The band of the rock of CH3 bonded to N (mixed with the antisymmetric N-C stretch of CH3 bonded to N; the 4th highest in wavenumber of 4 such; 4 modes per cell) at the reacting site after the step O-H* + SiMe2(NMe2)2 → O-SiMe(NMe2)2* + CH4 on a-SiO$_{2}$ with 4.1 surface OH sites per nm² (cell area 1.5 nm²) was studied in r²SCAN+rVV10 (remark: one small patch, and a learned potential made the glass; the product may have lower forms), where its proportion of the band due to the named motion equals 78 %.